First-principles data

Within r2SCAN, the (001) surface of Ti3Cu2O (space group P4132) (8.3 Å film) is found to have a work function φ of 3.83 eV.
Ge at the Pd position (Ge_Pd) in CsCl-type PdAl (1 in 16) was studied in r2SCAN+D3(BJ)-ATM+SOC (remark: doubtful), where its substitution energy E_sub equals 2.55 eV.
Within r2SCAN+D3(BJ)-ATM, the (100) face of MgZn2SSe2 (space group Imm2) (9.9 Å film) is found to have a surface energy γ of 0.58 J/m2.
Neutral Ta on the Sn site (Ta_Sn) (site 1 of 2) in TaSn3S8 (space group P-3m1) (36-atom cell, from the pure elements) was studied in LDA (remark: doubtful: it includes the strain energy of another functional's geometry), where its E_form equals -1.78 eV.
Within r2SCAN+D3(BJ)-ATM, the (11-20) face of KLuO2 (space group P6_3/mmc) (6.7 Å film) is found to have an ionization potential of 3.36 eV.
Within r2SCAN, Ba4CaInAl5 (space group P-6m2) is found to have a density of states within about 0.4 eV of the Fermi energy of 0.554 states/eV per atom.
The (010) surface of InGaPSb (space group Cm) (4.2 Å film) was studied in PBEsol, where its ionization potential equals 5.12 eV.
Sb at the Si position (Sb_Si) (site 3 of 6) in PtSi3P2 (space group P1) (1 in 24) was studied in r2SCAN, where its substitution energy E_sub equals 1.94 eV.
Sn3P4 (space group R-3m) was studied in PBEsol, where its density of states within about 0.4 eV of the Fermi energy equals 0.299 states/eV per atom.
The (001) face of TaPt (space group Cmcm) (13.4 Å film) was studied in EAM (force field), where its surface energy γ equals 1.95 J/m2.
Within GAM, the (010) face of RbAu2PSe4 (space group I222) (16.0 Å film) is found to have an electron affinity of 3.44 eV.
Within r2SCAN, neutral Hf on the Ti site (Hf_Ti) in HfTiMn4 (space group F-43m) (24-atom cell) (remark: doubtful) is found to have a mean radial displacement of the defect's first coordination shell (positive outward) of 0.015 Å and a maximum displacement of a host atom from its unrelaxed position of 0.027 Å.
The (010) face of BaSn2Te3 (space group P-1) (7.0 Å film) was studied in r2SCAN, where its theoretical VBM–CBM gap equals 0.61 eV.
C at the Ge position (C_Ge) in GeSi5 (space group P2) (1 in 8) was studied in HSE06, where its theoretical widest gap in the density of states around E_F equals 1.033 eV and its theoretical energy gap between occupied and unoccupied states equals 1.033 eV.
The (001) face of Y3Se2S2 (space group C2/m) (6.8 Å film) was studied in BEEF-vdW, where its theoretical VBM–CBM gap equals 0.00 eV.
Cs4Au4I3Br9 (space group Amm2) was studied in PET-MAD-S 1.6 (machine-learned potential), where its ΔE_f equals -1.12 eV atom⁻¹.
Within HSE06, the (010) face of Ga3BNAs3 (space group Cm) (9.1 Å film) is found to have a theoretical direct band gap of 1.346 eV.
Y2AuCuSi2 (space group P-6m2) was studied in r2SCAN, where its density of states within about 0.4 eV of the Fermi energy equals 0.418 states/eV per atom.
Ta at the Ca position (Ta_Ca) (next to 3 Ga, 7 In and 3 Pt) in Ca2Pt2In3Ga (space group Cm) (1 in 8) was studied in PBEsol, where its substitution energy E_sub equals 2.82 eV.
Within BLYP, Ti3W3Al2 (space group R32) is found to have a density of states within about 0.4 eV of the Fermi energy of 1.074 states/eV per atom.
LaSeCl (space group Pnma) was studied in PBE0-1/3, where its theoretical widest gap in the density of states around E_F equals 3.364 eV and its theoretical energy gap between occupied and unoccupied states equals 3.364 eV.
Within SevenNet-l3i5 (machine-learned potential), a neutral interstitial B atom (B_i) in Zr6CoAs2 (space group P31m) (27-atom cell, from the pure elements) is found to have an E_form of -0.23 eV.
Within r2SCAN+rVV10+SOC, HfCu4Zn4 (space group I4/mmm) (remark: doubtful: it includes the strain energy of another functional's geometry) is found to have a ΔE_f of -0.08 eV atom⁻¹.
Within PBEsol, a neutral La vacancy (16-fold site) in La5Ru3Ga2 (space group I213) (40-atom cell) is found to have a theoretical energy gap between occupied and unoccupied states of 0.000 eV.